{"compound": "orthorhombic SrZnNi₂F₈", "space_group": "Cmmm", "method": "HSE06 hybrid DFT", "max abs(m) in Ni atomic spheres [Bohr magnetons]": 1.76}
{"compound": "triclinic Al₉CrO₁₂(BO₃)₂", "space_group": "P1", "method": "HSE06 hybrid DFT", "max abs(m) in Cr atomic spheres [Bohr magnetons]": 2.42}
{"compound": "orthorhombic CaCrO(AsO₄)", "space_group": "P2₁2₁2₁", "method": "HSE06 hybrid DFT", "max abs(m) in Cr atomic spheres [Bohr magnetons]": 2.39}
{"compound": "tetragonal PbFe₂F₈", "space_group": "I4̄2m", "method": "HSE06 hybrid DFT", "max abs(m) in Fe atomic spheres [Bohr magnetons]": 4.06, "max abs(m) in F atomic spheres [Bohr magnetons]": 0.12}
{"compound": "KSrMnCl6", "space_group": "C2/c", "method": "HSE06 hybrid DFT", "max abs(m) in Mn atomic spheres [Bohr magnetons]": 3.76}
{"compound": "monoclinic MgCoMnO₄", "space_group": "P2/m", "method": "HSE06 hybrid DFT", "max abs(m) in Mn atomic spheres [Bohr magnetons]": 2.69, "max abs(m) in Co atomic spheres [Bohr magnetons]": 2.63}
{"compound": "orthorhombic NiGeO₃", "space_group": "Pmma", "method": "HSE06 hybrid DFT", "max abs(m) in Ni atomic spheres [Bohr magnetons]": 1.70}
{"compound": "rhombohedral Cs₂AcCo₂O₆", "space_group": "R3̄m", "method": "HSE06 hybrid DFT", "max abs(m) in Co atomic spheres [Bohr magnetons]": 2.53, "max abs(m) in O atomic spheres [Bohr magnetons]": 0.24}
{"compound": "rhombohedral TlIn₂UI₆", "space_group": "R3", "method": "HSE06 hybrid DFT", "max abs(m) in U atomic spheres [Bohr magnetons]": 2.86}
{"compound": "monoclinic CeCo(PO₄)₂", "space_group": "C2/m", "method": "HSE06 hybrid DFT", "max abs(m) in Co atomic spheres [Bohr magnetons]": 2.67}
{"compound": "orthorhombic Mg₃FeSi₂O₈", "space_group": "Pmc2₁", "method": "HSE06 hybrid DFT", "max abs(m) in Fe atomic spheres [Bohr magnetons]": 3.47}
{"compound": "Cs2CuCl4", "space_group": "Pnma", "method": "HSE06 hybrid DFT", "max abs(m) in Cu atomic spheres [Bohr magnetons]": 0.67}
{"compound": "Co3Mn3Nb2O16", "space_group": "P1", "method": "HSE06 hybrid DFT", "max abs(m) in Mn atomic spheres [Bohr magnetons]": 2.66, "max abs(m) in Co atomic spheres [Bohr magnetons]": 1.12, "max abs(m) in O atomic spheres [Bohr magnetons]": 0.12}
{"compound": "orthorhombic CaNiSbO(PO₄)₂", "space_group": "Pnma", "method": "HSE06 hybrid DFT", "max abs(m) in Ni atomic spheres [Bohr magnetons]": 1.75, "max abs(m) in O atomic spheres [Bohr magnetons]": 0.14, "max abs(m) in Sb atomic spheres [Bohr magnetons]": 0.12}
{"compound": "cubic Rb₂NaCeCl₆", "space_group": "Fm3̄m", "method": "HSE06 hybrid DFT", "max abs(m) in Ce atomic spheres [Bohr magnetons]": 0.98}
{"compound": "monoclinic BaCu₂RhF₈", "space_group": "C2/m", "method": "HSE06 hybrid DFT", "max abs(m) in Cu atomic spheres [Bohr magnetons]": 0.45}
{"compound": "tetragonal Ra₂NdCu₂NbO₈", "space_group": "P4/mmm", "method": "HSE06 hybrid DFT", "remark": "4f moments left out", "max abs(m) in Cu atomic spheres [Bohr magnetons]": 0.68}
{"compound": "orthorhombic YTiS₃", "space_group": "Pnma", "method": "HSE06 hybrid DFT", "max abs(m) in Ti atomic spheres [Bohr magnetons]": 0.79}
{"compound": "triclinic Li₃MnF₅", "space_group": "P1̄", "method": "HSE06 hybrid DFT", "max abs(m) in Mn atomic spheres [Bohr magnetons]": 4.22}
{"compound": "triclinic ZnFe₂V₃O₁₁", "space_group": "P1̄", "method": "HSE06 hybrid DFT", "max abs(m) in Fe atomic spheres [Bohr magnetons]": 3.90, "max abs(m) in O atomic spheres [Bohr magnetons]": 0.11}
{"compound": "triclinic Ba₂Cu₂NiF₁₂", "space_group": "P1̄", "method": "HSE06 hybrid DFT", "max abs(m) in Ni atomic spheres [Bohr magnetons]": 1.66, "max abs(m) in Cu atomic spheres [Bohr magnetons]": 1.25, "max abs(m) in F atomic spheres [Bohr magnetons]": 0.17}
{"compound": "CoB2S4O16", "space_group": "P21/c", "method": "HSE06 hybrid DFT", "max abs(m) in Co atomic spheres [Bohr magnetons]": 2.66}
{"compound": "CoPtO4", "space_group": "Fdd2", "method": "HSE06 hybrid DFT", "max abs(m) in Pt atomic spheres [Bohr magnetons]": 0.29, "max abs(m) in O atomic spheres [Bohr magnetons]": 0.18}
{"compound": "triclinic LiFe₂Br₈", "space_group": "P1̄", "method": "HSE06 hybrid DFT", "max abs(m) in Fe atomic spheres [Bohr magnetons]": 3.88, "max abs(m) in Br atomic spheres [Bohr magnetons]": 0.18}